Computed values

rev-vdW-DF2//r2SCAN+rVV10 gives the reaction Br(g) → Br(surface) on Br-adsorbed Cu(111) (θ = 18.2 Br/nm², initially adsorbate-free surface) (0.66 nm² cell) (remark: r2SCAN+rVV10 missed its lab check; a rebuilt layer, which a real surface needn't reach) a cumulative average reaction energy up to this coverage, starting from zero of -2.19 eV.
rev-vdW-DF2//r2SCAN+rVV10 predicts that the reaction 1/2 H2(g) → H(surface) on initially bare RuAl(110), after adsorbing 4.0 H per nm² (1.00 nm² cell) (remark: r2SCAN+rVV10 missed its lab check; r2SCAN+rVV10's magnetism here may be an artefact) has a cumulative average reaction energy up to this coverage, starting from zero of -0.68 eV and a mean energy change of the reaction on going from 1.0 nm⁻² to this coverage of -0.69 eV.
rev-vdW-DF2//r2SCAN+rVV10 predicts that the reaction Cl(surface) + HF(g) → F(surface) + HCl(g) on Si0.5Ge0.5(100)-2×1 with one Cl per dimer atom, post-replacement of 3.3 Cl/nm² with F (1.23 nm² cell) (remark: r2SCAN+rVV10 missed its lab check on metals; one random arrangement of the alloy) has a cumulative average reaction energy up to this coverage, starting from zero of -0.13 eV and a mean energy change of the reaction on going from 1.6 nm⁻² to this coverage of -0.13 eV.
(RPA+rSE)@PBEsol//r2SCAN+rVV10 gives the reaction HCl(g) → HCl(surface, split or whole) on Si(111):H with one H on every top-layer Si atom, after uptake of 5.2 HCl per nm² (1.15 nm² cell) (remark: r2SCAN+rVV10 missed its lab check on metals; a rebuilt layer, which a real surface needn't reach) a cumulative average reaction energy up to this coverage, starting from zero of -0.73 eV.
r2SCAN+rVV10 gives the reaction 1/2 S2(g) → S(surface) on S-adsorbed Al(110) (θ = 17.8 S/nm², initially adsorbate-free surface) (0.90 nm² cell) (remark: this method missed its lab check; a rebuilt layer, which a real surface needn't reach) a cumulative average reaction energy up to this coverage, starting from zero of -2.65 eV and a mean energy change of the reaction on going from 13.3 nm⁻² to this coverage of -2.51 eV.
RPBE//r2SCAN+rVV10 gives the reaction O(surface) + H2S(g) → S(surface) + H2O(g) on initially bare (-111) surface of monoclinic HfO2 with sulfur replacing 3.1 oxygen atoms per square nanometer (1.31 nm² cell) (remark: not checked against measurements) a cumulative average reaction energy up to this coverage, starting from zero of 0.03 eV and a mean energy change of the reaction on going from 1.5 nm⁻² to this coverage of 0.25 eV.
RPBE//r2SCAN+rVV10 gives the reaction O(g) → O(surface) on O/NiAl(110) with 8.7 O atoms nm⁻² adsorbed on the originally clean surface (0.92 nm² cell) (remark: r2SCAN+rVV10 missed its lab check; a rebuilt layer, which a real surface needn't reach; r2SCAN+rVV10's magnetism here may be an artefact) a cumulative average reaction energy up to this coverage, starting from zero of -6.08 eV.
rev-vdW-DF2//r2SCAN+rVV10 predicts that the reaction NH2(surface) + 1/2 Cl2(g) → Cl(surface) + 1/2 N2(g) + H2(g) on AlN(10-10), with one NH2 on each top Al and one H on each top N, after replacing 4.3 NH2 per nm² by Cl (0.93 nm² cell) (remark: not checked against measurements) has a cumulative average reaction energy up to this coverage, starting from zero of -0.96 eV.